DFT-r2SCAN gives CaAuH (P6₃/mmc, #194) an energy of formation of -0.47 eV/atom.